First-principles data

B2NP (P3m1) by DFT-PBEsol => hole mass (harmonic mean over directions) 0.322 m_e
TiGeC₂ (P6₃mc, hexagonal), +1.6% biaxial strain in the (0001) plane, other dimensions held by GW (G₀W₀@PBE) => calculated band gap 1.6 eV